First-principles data

formula, space group, method, result
Ti7SiN8, No. 225, DFT-r2SCAN, K0 290 GPa
NiRu3Rh2, No. 2, DFT-r2SCAN, average partial charge on nickel by Bader partitioning 0.11 e; average partial charge on ruthenium by Bader partitioning 0.08 e; average partial charge on rhodium by Bader partitioning -0.18 e
Mg2Zn2Al3, No. 12, DFT-r2SCAN, 46 component of the elastic stiffness tensor in Voigt notation -1.5 GPa
Zr6CO, No. 155, DFT-r2SCAN, average Bader volume of Zr 20.5 Å³; average Bader volume of C 14.9 Å³; average Bader volume of O 10.6 Å³
SrCaI4, No. 10, r²SCAN+rVV10, CBM effective mass 0.67 mₑ
SrMg4Rh2, No. 136, DFT-r2SCAN, optical absorption per unit volume of a small spherical particle in water between 400 and 700 nm 21 μm²/μm³; optical absorption per unit volume of a small spherical particle in water between 700 and 1350 nm 5.1 μm²/μm³
CaSnB12, No. 225, DFT-r2SCAN, calculated E_gap 0.49 eV
RhAuZn2, No. 123, DFT-r2SCAN, ΔHf -0.41 eV/atom